Calculations on Li2Bi2SeS [Pm] with LAK (remark: doubtful: it includes the strain energy of another functional's geometry) yield an excess enthalpy over a mechanical mixture of P21/m LiBiS and P21/m LiBiSe of 2.725 meV per atom.